Calculated properties

## anatase titania [#141], point defect Arᵢ
r2SCAN with HSE06 band edges results
zero phonon line (electron capture at charge +1): 2.29 eV
relaxation energy (electron capture at charge +1): 0.99 eV
mean phonon energy (electron capture at charge +1): 52 meV
classical barrier to nonradiative capture (electron capture at charge +1): 0.43 eV
emission peak if radiative (electron capture at charge +1): 1.30 eV
emission width at 300 K (electron capture at charge +1): 0.61 eV

## ordered CdTe₀.₈₇₅Se₀.₁₂₅ [#216], point defect Li_Cd, 16e (0.62, 0.62, 0.62)
HSE06 results
transition level above valence band (0/-1): 0.08 eV
transition level below conduction band (0/-1): 1.32 eV